Calculations on K2ReOCl5 in Pnma with r2SCAN+rVV10 yield a Re quadrupolar coupling magnitude of 1464 MHz, a max. NQR freq. (Re) of 439 MHz, a zz component of the O electric-field-gradient tensor in its principal axis system of -6.96 ×10²¹ V/m², an oxygen electric field gradient (EFG) asymmetry parameter of 0.02, an O quadrupolar coupling magnitude of 4.31 MHz and a max. NQR freq. (O) of 1.29 MHz.